formula & symmetry & system & method & peak τ-scaled power factor σS²/τ at 300 K under the constraint abs(S) ≥ 100 μV K⁻¹ [×10¹⁰ W/(m K² s)] \\
\hline
TeS2 (tellurium disulfide) & C2 & conduction electrons & HSE06 with spin–orbit coupling & 7.2 \\